[DFT-r2SCAN] hexagonal GdMgPt [P-62m, No. 189]: volume-normalized absorption cross section of a small nanosphere in water (400–700 nm) = 23 μm²/μm³, volume-normalized absorption cross section of a small nanosphere in water (700–1350 nm) = 6.0 μm²/μm³
[DFT-r2SCAN] hexagonal GaRuZr [P-62m, No. 189]: volume-normalized absorption cross section of a small nanosphere in water (400–700 nm) = 9.8 μm²/μm³, volume-normalized absorption cross section of a small nanosphere in water (700–1350 nm) = 2.7 μm²/μm³
[r2SCAN+rVV10] Lu5Au2Te2 [Cmce]: volume-normalized absorption cross section of a small nanosphere in water (400–700 nm) = 20 μm²/μm³, volume-normalized absorption cross section of a small nanosphere in water (700–1350 nm) = 5.8 μm²/μm³
[DFT-r2SCAN] tetragonal MgPt2Y [P4/mmm, No. 123]: volume-normalized absorption cross section of a small nanosphere in water (400–700 nm) = 32 μm²/μm³, volume-normalized absorption cross section of a small nanosphere in water (700–1350 nm) = 3.2 μm²/μm³
[r2SCAN+rVV10] Zr3SbS8 [R-3m]: volume-normalized absorption cross section of a small nanosphere in water (400–700 nm) = 9.8 μm²/μm³, volume-normalized absorption cross section of a small nanosphere in water (700–1350 nm) = 1.4 μm²/μm³
[DFT-r2SCAN] MgZnAl3 [P21/m]: volume-normalized absorption cross section of a small nanosphere in water (400–700 nm) = 4.4 μm²/μm³, volume-normalized absorption cross section of a small nanosphere in water (700–1350 nm) = 1.4 μm²/μm³
[DFT-r2SCAN] rhombohedral La3Pt8Sb [R3m, No. 160]: volume-normalized absorption cross section of a small nanosphere in water (400–700 nm) = 12 μm²/μm³, volume-normalized absorption cross section of a small nanosphere in water (700–1350 nm) = 5.2 μm²/μm³
[DFT-r2SCAN] orthorhombic Ga7Pd5Y [Imm2, No. 44]: volume-normalized absorption cross section of a small nanosphere in water (400–700 nm) = 17 μm²/μm³, volume-normalized absorption cross section of a small nanosphere in water (700–1350 nm) = 4.6 μm²/μm³
[DFT-r2SCAN] orthorhombic Al3Cu2HfPdZr2 [Amm2, No. 38]: volume-normalized absorption cross section of a small nanosphere in water (400–700 nm) = 15 μm²/μm³, volume-normalized absorption cross section of a small nanosphere in water (700–1350 nm) = 5.1 μm²/μm³
[DFT-r2SCAN] tetragonal AuHf2Ni3 [P4mm, No. 99]: volume-normalized absorption cross section of a small nanosphere in water (400–700 nm) = 8.4 μm²/μm³, volume-normalized absorption cross section of a small nanosphere in water (700–1350 nm) = 7.6 μm²/μm³
[DFT-r2SCAN] tetragonal Ag2F4Na [I4_1/amd, No. 141]: volume-normalized absorption cross section of a small nanosphere in water (400–700 nm) = 2.3 μm²/μm³, volume-normalized absorption cross section of a small nanosphere in water (700–1350 nm) = 1.3 μm²/μm³
[DFT-r2SCAN] cubic CPbSc3 [Pm-3m, No. 221]: volume-normalized absorption cross section of a small nanosphere in water (400–700 nm) = 12 μm²/μm³, volume-normalized absorption cross section of a small nanosphere in water (700–1350 nm) = 3.2 μm²/μm³
[DFT-r2SCAN] monoclinic Sr5Zn4 [C2/m, No. 12]: volume-normalized absorption cross section of a small nanosphere in water (400–700 nm) = 52 μm²/μm³, volume-normalized absorption cross section of a small nanosphere in water (700–1350 nm) = 5.5 μm²/μm³
[DFT-r2SCAN] cubic Ga3Ge [Pm-3m, No. 221]: volume-normalized absorption cross section of a small nanosphere in water (400–700 nm) = 2.5 μm²/μm³, volume-normalized absorption cross section of a small nanosphere in water (700–1350 nm) = 0.70 μm²/μm³
[DFT-r2SCAN] SrIrAl11 [C2/m]: volume-normalized absorption cross section of a small nanosphere in water (400–700 nm) = 8.9 μm²/μm³, volume-normalized absorption cross section of a small nanosphere in water (700–1350 nm) = 2.5 μm²/μm³
[DFT-r2SCAN] tetragonal Al14Ru [P4_2/mnm, No. 136]: volume-normalized absorption cross section of a small nanosphere in water (400–700 nm) = 5.5 μm²/μm³, volume-normalized absorption cross section of a small nanosphere in water (700–1350 nm) = 1.5 μm²/μm³
[r2SCAN+rVV10] trigonal La2LuSe3 [P-3m1, No. 164]: volume-normalized absorption cross section of a small nanosphere in water (400–700 nm) = 41 μm²/μm³, volume-normalized absorption cross section of a small nanosphere in water (700–1350 nm) = 12 μm²/μm³
[DFT-r2SCAN] monoclinic AgCa2Ge2 [C2/m, No. 12]: volume-normalized absorption cross section of a small nanosphere in water (400–700 nm) = 12 μm²/μm³, volume-normalized absorption cross section of a small nanosphere in water (700–1350 nm) = 6.7 μm²/μm³
[DFT-r2SCAN] monoclinic Ga4Ge2Y3 [C2/m, No. 12]: volume-normalized absorption cross section of a small nanosphere in water (400–700 nm) = 13 μm²/μm³, volume-normalized absorption cross section of a small nanosphere in water (700–1350 nm) = 4.3 μm²/μm³
[DFT-r2SCAN] tetragonal BPt3Y [P4mm, No. 99]: volume-normalized absorption cross section of a small nanosphere in water (400–700 nm) = 12 μm²/μm³, volume-normalized absorption cross section of a small nanosphere in water (700–1350 nm) = 3.0 μm²/μm³
[DFT-r2SCAN] Rb2PaO4 [I4/mmm]: volume-normalized absorption cross section of a small nanosphere in water (400–700 nm) = 7.8 μm²/μm³, volume-normalized absorption cross section of a small nanosphere in water (700–1350 nm) = 2.1 μm²/μm³
[DFT-r2SCAN] Ba2Zn5Al3 [P-4m2]: volume-normalized absorption cross section of a small nanosphere in water (400–700 nm) = 17 μm²/μm³, volume-normalized absorption cross section of a small nanosphere in water (700–1350 nm) = 5.7 μm²/μm³
[DFT-r2SCAN] CaPtGe2 [Cmcm]: volume-normalized absorption cross section of a small nanosphere in water (400–700 nm) = 16 μm²/μm³, volume-normalized absorption cross section of a small nanosphere in water (700–1350 nm) = 6.7 μm²/μm³
[DFT-r2SCAN] monoclinic Ge2In5Sr4 [P2/m, No. 10]: volume-normalized absorption cross section of a small nanosphere in water (400–700 nm) = 16 μm²/μm³, volume-normalized absorption cross section of a small nanosphere in water (700–1350 nm) = 7.5 μm²/μm³
[DFT-r2SCAN] orthorhombic NiSc2Sn6 [Cmmm, No. 65]: volume-normalized absorption cross section of a small nanosphere in water (400–700 nm) = 12 μm²/μm³, volume-normalized absorption cross section of a small nanosphere in water (700–1350 nm) = 3.9 μm²/μm³
[DFT-r2SCAN] NiCuZn5 [P4/mmm]: volume-normalized absorption cross section of a small nanosphere in water (400–700 nm) = 19 μm²/μm³, volume-normalized absorption cross section of a small nanosphere in water (700–1350 nm) = 2.0 μm²/μm³
[DFT-r2SCAN] MnPtZnGa [I-4m2]: volume-normalized absorption cross section of a small nanosphere in water (400–700 nm) = 11 μm²/μm³, volume-normalized absorption cross section of a small nanosphere in water (700–1350 nm) = 4.8 μm²/μm³
[DFT-r2SCAN] RhAs2 [Pnnm]: volume-normalized absorption cross section of a small nanosphere in water (400–700 nm) = 6.5 μm²/μm³, volume-normalized absorption cross section of a small nanosphere in water (700–1350 nm) = 3.2 μm²/μm³
[DFT-r2SCAN] monoclinic AlZn11Zr [C2/m, No. 12]: volume-normalized absorption cross section of a small nanosphere in water (400–700 nm) = 7.0 μm²/μm³, volume-normalized absorption cross section of a small nanosphere in water (700–1350 nm) = 3.6 μm²/μm³
[DFT-r2SCAN] orthorhombic NdNi4Si [Cmmm, No. 65]: volume-normalized absorption cross section of a small nanosphere in water (400–700 nm) = 20 μm²/μm³, volume-normalized absorption cross section of a small nanosphere in water (700–1350 nm) = 4.1 μm²/μm³
[r2SCAN+rVV10] monoclinic AsLa4S2Si [P2/m, No. 10]: volume-normalized absorption cross section of a small nanosphere in water (400–700 nm) = 13 μm²/μm³, volume-normalized absorption cross section of a small nanosphere in water (700–1350 nm) = 8.9 μm²/μm³
[DFT-r2SCAN] orthorhombic AuN2Zr4 [Cmcm, No. 63]: volume-normalized absorption cross section of a small nanosphere in water (400–700 nm) = 17 μm²/μm³, volume-normalized absorption cross section of a small nanosphere in water (700–1350 nm) = 5.3 μm²/μm³